Simulation summary

crystal  symmetry  system  theory  remark  result
InGaZnO$_4$  P2/m  defect pair of Zn-site Li and O-site N, cation-ordered structure, O site coordinated by 2 Ga + 2 Zn, average distance 1.99 Å, total magnetic moment 1 μB for q = +3 and 2 μB for q = +2, metastable configuration for q = +2  DFT (r2SCAN)  one charge is never the lowest (negative U); from an extrapolated curve; such values missed their lab check  structural relaxation energy of the q = +2 state from the atomic positions of the q = +3 state 0.97 eV; Huang–Rhys factor for lattice relaxation after the charge-state change +3 → +2, evaluated in charge state +2 35
α-cristobalite SiO$_2$(101) surface with 4.9 single silanol groups per nm²  -  C atom (in C10H24N3O3W; bonded to N and 3 C; one of 2 alike) of the adsorbed product of the step O-W(NtBu)2(NMe2)* + O3 → O-W(NtBu)2(NMeCH2-OOOH)* (earlier: W(NtBu)2(NMe2)2 binds at O-H and loses NMe2 as HNMe2), areal coverage of 0.61 per square nanometer  r2SCAN on r2SCAN+rVV10 geometries  the product may have lower forms  ground-state QTAIM charge of C 0.42 e; QTAIM charge of C in the presence of the core hole, including the hole's charge -0.70 e; Bader electrons gained by the adsorbate upon core-hole creation (overestimates the charge transfer) 0.10; initial-state ΔBE(C 1s) range across like atoms (max − min) 0.06 eV
gaseous VHEt3⁺  -  triplet, rearranged, cation of: triethylhydridovanadium  ωB97X-D3(BJ)  -  zero-point energy 5.596 eV
reaction Ni(acac)* → Ni* + acac* on Al-terminated Ni2Al3(10-11)  -  acac: acetylacetonate  optB88-vdW//rev-vdW-DF2  the same calculation in rev-vdW-DF2 missed its lab check; the barrier may be too low, as DFT didn't follow the whole path; the barrier may be far too high, as the path may not begin at the reactant's lowest pose; an earlier saddle may be higher  reaction barrier measured from the adsorbed reactant 0.90 eV